{"formula": "amorphous multicomponent oxide with In, Ga and Zn cations in a mole ratio of 2:2:1", "case": "Ga atom (bonded to 4 O; 3.98 Å from the defect) at interstitial H (charge +1; as a hydroxyl; nearest metals Ga at 2.4 Å, In at 2.5 Å, Zn at 2.8 Å, Ga at 2.9 Å and In at 3.4 Å)", "xc": "r²SCAN", "remark": "such values missed their lab check; a learned potential made the glass", "C_Q(⁷¹Ga) [MHz]": -19.0, "quadrupole asymmetry parameter η": 0.74}
{"formula": "a-InGaZnO4 at a low density of 5.53 g/cm³", "case": "O atom (bonded to 1 In and 2 Ga; 3.58 Å from the defect) at interstitial H (charge +1; as a hydroxyl; nearest metals Zn at 2.4 Å, Ga at 2.5 Å, Ga at 2.5 Å, In at 2.6 Å and In at 3.0 Å)", "xc": "r²SCAN", "remark": "not checked against measurements; a learned potential made the glass; without the cell's charged background, about 0.2 eV higher per unit of positive charge; with the core hole its sign may differ", "initial-state contribution to the O 1s binding energy shift from the average over O atoms in the defect-free film [eV]": 0.84, "initial-state oxygen 1s core-electron binding energy minus that of the same atom without the defect [eV]": 0.00}